Simulation summary

The band of the scissor of CH2 bonded to C and N (mixed with the antisymmetric deformation of CH3 bonded to C; one mode per cell) at the reacting site before the step O-Hf(NEtMe)(OH)2* + H2O → O-Hf(OH)3* + HNEtMe (earlier: Hf(NEtMe)4 binds at O-H and loses NEtMe as HNEtMe, then H2O replaces the grafted group's NEtMe with OH, releasing HNEtMe (twice)) on α-cristobalite SiO2(101) with 4.9 single silanols per nm² (1.6 nm² cell) was studied in PBEsol (remark: not checked against measurements), where its infrared band strength per cell for out-of-plane polarisation equals 0.9 km/mol.